First-principles data

GaBAs2 in P3m1, no. 156, neutral As vacancy (next to 3 B and 1 Ga), 36-atom supercell by rMS-RPBEl -> theoretical gap between filled and empty levels 0.000 eV
CsIn3 in F222, no. 22, Ga on the In site (6-fold site), 1/18 substitution by r2SCAN+rVV10 -> theoretical gap between filled and empty levels 0.150 eV
Y23ScPd4Ni4 in Pm by HSE06 -> theoretical gap between filled and empty levels 0.000 eV
InSb by B3LYP -> theoretical gap between filled and empty levels 0.731 eV
B-Nb2O5 in C2/c, Y substituting for Nb, 1 in 8 by DD-r2SCANH -> theoretical gap between filled and empty levels 0.888 eV, net spin moment of the cell 2 μB, largest spin moment on one atom 0.716 μB
CdSe in Fm-3m, Te substituting for Se, 1 in 27 by r²SCAN -> theoretical gap between filled and empty levels 0.000 eV
Sn6SiO8 in I-4m2, no. 119, Zr on the Sn site, 1/12 substitution by HSE06 -> theoretical gap between filled and empty levels 0.000 eV, largest spin moment on one atom 0.000 μB
CdHg3SeTe3 in Amm2, no. 38 by PBEsol -> theoretical gap between filled and empty levels 0.000 eV
Ti2Si5C7 in R3m, P substituting for Si (site 2 of 5), 5% P by HSE06 -> theoretical gap between filled and empty levels 0.000 eV
Mo2S3Te in C2/m, no. 12, neutral Mo vacancy (next to 4 S and 2 Te), 24-atom supercell by optB86b-vdW -> theoretical gap between filled and empty levels 0.097 eV
In4GaN5 in R3m, no. 160, O on the N site (site 5 of 5), 1/15 substitution by rev-vdW-DF2 -> theoretical gap between filled and empty levels 0.000 eV
Li2VF6 in P42/mnm, no. 136, Pb on the Li site, 1/8 substitution by PBE0 -> theoretical gap between filled and empty levels 0.657 eV, net spin moment of the cell 5 μB, largest spin moment on one atom 1.462 μB
BeV2O6 in C2, no. 5, neutral vanadium self-interstitial, 36-atom supercell by SCAN+rVV10 -> theoretical gap between filled and empty levels 0.550 eV
PdB11Si4 in P1, middle pair by HSE06 (remark: doubtful: the k-points may have missed a band edge, or a crossing of bands) -> theoretical gap between filled and empty levels 0.134 eV
Ga4As3Sb in Cm, Al substituting for Ga (site 3 of 8), 1 in 24 by HSE12s+SOC -> theoretical gap between filled and empty levels 0.178 eV
In6Al2P5Sb3 in Pm, no. 6, Ru on the In site (site 5 of 6), 1/12 substitution by HSE06 -> theoretical gap between filled and empty levels 0.000 eV